Compound & Space group & Theory & Remark & LiH3O2–LiH3S2 mixing energy (C2/m endmembers as reference) [meV/atom] \\
\hline
LiH3SO & C2/m, #12 & SG4 & doubtful: it includes the strain energy of another functional's geometry & 74.50 \\
Li2H6SO3 & Amm2, #38 & r2SCAN+D3(BJ) & doubtful: the cell and its end members may not have kept one structure & 13.93 \\